Sc4GaC2As (space group P-6m2)
functional: r2SCAN meta-GGA
formation energy: -0.80 eV atom⁻¹

Ac1 Np1 O6 Tm1 (space group P-31c)
functional: r2SCAN meta-GGA
formation energy: -3.55 eV atom⁻¹

Cl9 Cr2 Na1 Rb3 (space group P-3m1)
functional: r2SCAN+U+rVV10
formation energy: -1.86 eV atom⁻¹

Bi1 Ca2 Pt4 Sn3 (space group P-4m2)
functional: r2SCAN meta-GGA
formation energy: -0.71 eV atom⁻¹